Task: estimate the HSE06 ΔSCF on r2SCAN geometries result for a Ga atom (neighbours O at 1.81, 1.83, 1.86 and 1.94 Å; nearest metal Zn at 2.90 Å; 2.38 Å from the defect) at interstitial H (charge +1; as a hydroxyl; nearest metals Ga at 2.4 Å, Ga at 2.6 Å, Zn at 2.7 Å, Zn at 2.9 Å and In at 3.2 Å) in amorphous InGaZnO4 of low density (4.75 g/cm³) (remark: not checked against measurements; a learned potential made the glass; without the cell's charged background, about 0.2 eV higher per unit of positive charge).
Answer: Ga 2p binding energy relative to the average for gallium in the defect-free film 0.40 eV

Q: What does HSE06 ΔSCF on r2SCAN geometries give for a nearest-neighbor N<sub>O</sub>–C<sub>O</sub> pair in monoclinic gallium sesquioxide (charge -1, on the O site with 3 Ga at 1.84 to 1.94 Å, atom: Ga with 1 C at 1.97 Å and 5 O at 1.97 to 2.25 Å, 2.0 Å from the defect) (remark: such values missed their lab check, which had only other elements)?
A: The Ga 2p binding energy shift with respect to the corresponding site in the pristine bulk is -0.92 eV and the ΔE<sub>B</sub>(Ga 2p) relative to the perfect-crystal Ga site average is -0.96 eV.

Task: estimate the r2SCAN ΔSCF result for a Ga atom (with a share of the trapped electrons; neighbours O at 1.84, 1.85 and 1.98 Å; nearest metal Ga at 2.51 Å; 1.45 Å from the defect) at an O vacancy (charge 0; the missing O was bonded to 2 Ga and 2 Zn; nearest metals Ga at 1.4 Å, Ga at 1.6 Å, Zn at 2.3 Å, Zn at 2.8 Å and Zn at 2.9 Å) in a-Ga-Zn-O (cation ratio Ga:Zn = 1:1) (remark: not checked against measurements; a learned potential made the glass).
Answer: Ga 2p binding energy relative to the average for gallium in the defect-free film -0.10 eV

Task: estimate the r2SCAN ΔSCF result for S on N's site next to a vacancy of Ga in wurtzite GaN (P63mc) (charge -2, atom: Ga with 3 N at 1.92 to 1.94 Å and 1 S at 2.25 Å, 2.3 Å from the defect) (remark: such values missed their lab check, which had only other elements).
Answer: ΔBE(Ga 2p) vs. defect-free bulk -0.47 eV, Ga 2p BE shift due to initial-state effects, relative to the perfect lattice -0.35 eV and ΔE<sub>B</sub>(Ga 2p) due to final-state effects (vs. the pristine host) -0.12 eV